Calculated properties

Crystal; Space group; Case; Method; Remark; Result; measured
In2SiO5; Pnnm, #58; -; r²SCAN+rVV10; -; magnetic moment 0.00 μ_B/atom; -
MnFeNi4Rh2; P4mm, #99; -; r2SCAN; -; V/N 12.0 A^3/atom; -
Na2Ti6C3O6; C2/m, #12; -; r2SCAN; -; magnetic moment 0.00 μ_B/atom; -
MgCdTa4O12; Cmmm, #65; (010) facet; r2SCAN; -; surface energy per unit area 0.90 J m⁻²; -
Li2LuYTe4; P2/m, #10; (31-1) facet; r²SCAN+rVV10; -; ionization energy 5.09 eV; -
Heusler MgNi2In; -; (110) facet, spin-restricted; r2SCAN; -; work function φ 4.28 eV; -
Cu2Cd3Ge4S12; I-4, #82; -; HSE06; -; "computed lowest direct bandgap 2.46 eV; computed E_g (with SOC) 2.46 eV"; -
La17GdO24Cl6; P2/m; -; r2SCAN; the magnetic order is undecided; "site magnetic moment (max.) 6.91 Bohr magnetons; μ_0M_s 0.09 T; lowest energy among non-FM spin configurations, referenced to FM 0.0 meV per magnetic atom"; -
Li2CrO4 (dilithium chromate); R-3, #148; -; r²SCAN+U; -; "density ρ 2.48 g/cm3; energy relative to competing phases -95 meV/atom"; density = 2.426 g/cm³ (phenacite structure)
Na2Pd2In; P21/m; no spin; r²SCAN+rVV10; -; V/N 20.5 A^3/atom; -
YScC; F-43m, #216; -; r2SCAN; -; magnetic moment 0.16 μ_B/atom; -
Ti5Ru10Sn2Si3; C2/m, #12; -; r²SCAN+rVV10; -; bulk modulus K 253 GPa; -